Computed values

r²SCAN gives aluminum incorporated on the germanium sublattice in alpha-quartz germanium oxide (total spin moment of 1 μB in the 0 charge state and 0 μB in the -1 charge state) (remark: this method missed its lab check) an acceptor ionization energy (-/0) of 0.84 eV and a charge-state transition level (-/0) under the CBM of 3.38 eV. r2SCAN+rVV10 + spin-orbit coupling gives an adatom of Cl on the S face on free-standing monolayer MoSSe (Janus 2H) (remark: such values missed their lab check) a charge-state transition level (0/+) referenced to the VBM of 0.36 eV, a donor ionization energy (0/+) of 1.23 eV, a (+1/0) charge transition level relative to the vacuum level of -5.45 eV, an acceptor ionization energy (-/0) of 1.18 eV, a charge-state transition level (-/0) under the CBM of 0.42 eV and a (0/-1) charge transition level relative to the vacuum level of -4.63 eV. DD-RSH-CAM predicts that hydrogen incorporated on the phosphorus sublattice in InAl3P4 [P-43m, No. 215] (atomically ordered alloy) (remark: a charge may not be stable) has an acceptor ionization energy (-/0) of 2.19 eV, a charge-state transition level (-/0) under the CBM of 0.36 eV, a charge-state transition level (2-/-) referenced to the VBM of 2.37 eV and a charge-state transition level (2-/-) under the CBM of 0.17 eV. HSE gives rhodium incorporated on the magnesium sublattice in rutile magnesium difluoride [P42/mnm, No. 136] (remark: less sure for a partly filled d or f shell; the host's gap may be too narrow) a charge-state transition level (0/+) referenced to the VBM of 4.65 eV, a donor ionization energy (0/+) of 4.82 eV, an acceptor ionization energy (-/0) of 6.68 eV and a charge-state transition level (-/0) under the CBM of 2.78 eV. DD-r2SCAN gives a silicon monovacancy paired with titanium incorporated on the hafnium sublattice in hafnium orthosilicate [I41/amd, No. 141] (ground-state configuration in each charge state) (remark: not checked against measurements) a charge-state transition level (3-/-) referenced to the VBM of 3.52 eV, a pressure dependence of the (-1/-3) level above EV, d(ET − EV)/dP of 14 meV/GPa and a d[EC − ε(-1/-3)]/dP of 10 meV/GPa. r2SCAN with HSE06 band edges + a polaron self-interaction correction gives Li on Al's site in ScAl7N8 [Cm] (an ordered alloy, on the 2a site with 4 N neighbours at a mean 1.91 Å) (remark: a lower state may be missing; the host's gap may be too narrow) a charge-state transition level (2-/-) referenced to the VBM of 1.99 eV and a charge-state transition level (2-/-) under the CBM of 3.35 eV. r²SCAN predicts that an excess Mo atom in non-crystalline Al2SiO5 (average of the lowest-energy sites of the cells) (remark: not checked against measurements; a learned potential made the glass) has a charge-state transition level (2+/3+) referenced to the VBM of 1.28 eV and a charge-state transition level (0/2+) referenced to the VBM of 2.83 eV. HSE06 on r2SCAN geometries gives an excess Ir atom in non-crystalline Y2Si2O7 (average of the lowest-energy sites of the cells) (remark: not checked against measurements; a learned potential made the glass) a charge-state transition level (2+/3+) referenced to the VBM of 2.48 eV, a charge-state transition level (+/2+) referenced to the VBM of 2.63 eV and a charge-state transition level (-/+) referenced to the VBM of 3.90 eV. DD-r2SCAN gives calcium incorporated on the indium sublattice in bixbyite indium sesquioxide [Ia-3, No. 206] (on In bonded to 6 O at 2.18 Å on average, magnetization 2 μB per cell at charge +1 and 1 μB per cell at charge 0) (remark: the same atoms are lower as another defect; the host itself traps this carrier about as well) a charge-state transition level (0/+) referenced to the VBM of 0.86 eV and a donor ionization energy (0/+) of 2.66 eV. HSE predicts that Pd on Ge's site in diamond-cubic Ge [Fd-3m] (in its lowest form at each charge) (remark: the spin is unsure) has an acceptor ionization energy (-/0) of 0.46 eV, a pressure dependence of the (0/-1) level above EV, d(ET − EV)/dP of 8 meV/GPa and a d[EC − ε(0/-1)]/dP of 43 meV/GPa. HSE gives nitrogen substituting for oxygen in amorphous gallium zinc oxide with Ga:Zn = 5:1 (Ga–O bond distances of 1.84, 1.88 and 1.90 Å at this oxygen site before the defect is introduced) (remark: a learned potential made the glass; not checked against measurements, and a related check on crystals missed; one site in one model) a charge-state transition level (-/+) referenced to the VBM of 1.70 eV. HSE predicts that tungsten incorporated on the gallium sublattice in GaAlSb2 [P-4m2, No. 115] (atomically ordered alloy) (remark: spin-orbit coupling matters here, and is left out; less sure for a partly filled d or f shell; a charge may not be stable) has an acceptor ionization energy (-/0) of 0.99 eV and a charge-state transition level (-/0) under the CBM of 0.10 eV. r²SCAN gives As on Si's site next to N on C's site in 4H-SiC [P63mc] (in its lowest form at each charge) (remark: the pair may not be bound; not checked against measurements) a charge-state transition level (+/2+) referenced to the VBM of 1.26 eV, a pressure dependence of the (+2/+1) level above EV, d(ET − EV)/dP of 20 meV/GPa and a d[EC − ε(+2/+1)]/dP of -17 meV/GPa. G0W0 from r2SCAN + r2SCAN+rVV10 relaxation energies gives iridium incorporated on the aluminum sublattice in Al4Sb3As [P-43m, No. 215] (atomically ordered alloy) (remark: spin-orbit coupling matters here, and is left out; less sure for a partly filled d or f shell; a lower state may be missing; not converged with the cell's size; not checked against measurements) a charge-state transition level (0/+) referenced to the VBM of 0.53 eV and an acceptor ionization energy (-/0) of 1.25 eV. HSE06 on r2SCAN geometries predicts that an extra germanium atom in amorphous SiOₓ where x = 1.5 (average of the lowest-energy sites of the cells) (remark: not checked against measurements; the glass is a bond-switching model; charge or spin leaves the guest in some cells) has a charge-state transition level (+/2+) referenced to the VBM of 0.10 eV and a charge-state transition level (0/+) referenced to the VBM of 0.81 eV. r²SCAN gives an interstitial lithium atom paired with sulfur incorporated on the oxygen sublattice in low quartz (silicon dioxide) (total spin moment of 1 μB in the 0 charge state and 0 μB in the -1 charge state) (remark: one charge is never the lowest (negative U); this method missed its lab check) an acceptor ionization energy (-/0) of 4.66 eV and a charge-state transition level (-/0) under the CBM of 1.95 eV. HSE gives nickel incorporated on the tin sublattice in rutile stannic oxide (total spin moment of 3 μB in the -1 charge state and 2 μB in the -2 charge state) (remark: the spin is unsure) a charge-state transition level (2-/-) referenced to the VBM of 1.99 eV and a charge-state transition level (2-/-) under the CBM of 0.87 eV. DD-RSH-CAM gives an interstitial silver atom in C-type lanthanum(III) oxide (remark: a lower state may be missing; the carriers may be the host's own; less sure for a partly filled d or f shell; r2SCAN misplaces the host's 4f levels; a charge may not be stable; the host's gap may be too wide; this method missed its lab check) a charge-state transition level (2+/3+) referenced to the VBM of 1.34 eV, a charge-state transition level (2+/3+) under the CBM of 4.87 eV, a charge-state transition level (+/2+) referenced to the VBM of 1.50 eV and a charge-state transition level (+/2+) under the CBM of 4.71 eV. HSE predicts that Ni on Ga's site in GaAl3P4 [P-43m] (an ordered alloy) (remark: less sure for a partly filled d or f shell; this method missed its lab check) has an acceptor ionization energy (-/0) of 0.67 eV and a charge-state transition level (-/0) under the CBM of 1.63 eV. HSE gives iridium incorporated on the yttrium sublattice in cubic yttrium(III) oxide [Ia-3, No. 206] (site 8a, first coordination shell 6 × O, average site–O distance 2.28 Å) (remark: spin-orbit coupling matters here, and is left out; less sure for a partly filled d or f shell; the host's gap may be too narrow) a charge-state transition level (2+/3+) referenced to the VBM of 0.82 eV and a charge-state transition level (+/2+) under the CBM of 4.01 eV. r2SCAN with HSE06 band edges + a polaron self-interaction correction gives carbon incorporated on the silicon sublattice in zircon-type ZrSiO4 (remark: a charge may not be stable; the host's gap may be too narrow) a charge-state transition level (0/+) referenced to the VBM of 1.33 eV and a donor ionization energy (0/+) of 5.12 eV. r2SCAN with HSE06 band edges gives an interstitial gold atom in ferroelectric lithium metatantalate [R3c, No. 161] (remark: a lower state may be missing; spin-orbit coupling matters here, and is left out; less sure for a partly filled d or f shell; an unsure finite-size correction; the host's gap is unsure; the guest may have taken a host atom's site) a charge-state transition level (4+/5+) referenced to the VBM of 1.72 eV and a charge-state transition level (4+/5+) under the CBM of 3.71 eV. HSE gives Zn substitutional at the W site of freestanding single-layer 2H-WSe2 (remark: a charge is only barely stable; such values missed their lab check) a charge-state transition level (0/+) referenced to the VBM of 0.14 eV, a donor ionization energy (0/+) of 1.94 eV and a (+1/0) charge transition level relative to the vacuum level of -5.33 eV. HSE predicts that a nitrogen monovacancy paired with oxygen incorporated on the nitrogen sublattice in gallium(III) nitride (total magnetization (μB): 0 for q = +2, 1 for q = +1, metastable minimum for q = +2) (remark: the pair isn't bound at some charges) has a charge-state transition level (+/2+) referenced to the VBM of 2.45 eV and a charge-state transition level (+/2+) under the CBM of 0.76 eV.